DFT results

(101)-oriented alpha-cristobalite SiO₂ with 4.9 Q3 Si-OH surface sites per nm², band of the O-H stretch of OH bonded to Hf (the higher in wavenumber of 2 such; one mode per cell) at the reacting site after the step Hf-O-H* + Ti(OMe)4 → Hf-O-Ti(OMe)3* + MeOH (earlier: HfCl4 binds at O-H and loses Cl as HCl, then H2O replaces the grafted group's Cl with OH, releasing HCl (three times)), computational cell 1.6 nm² in area by GGA-PBEsol (remark: not checked against measurements; the product may have lower forms) -> infrared intensity (per cell, field normal to the surface) 4.9 km/mol